Calculations on ScTiNi2Pd4 in P-4m2, no. 115 with MACE-MPA-0 (machine-learned potential) yield an excess enthalpy over a mechanical mixture of P4/mmm ScTiPd6 and P4/mmm ScTiNi6 of 35.33 meV atom⁻¹.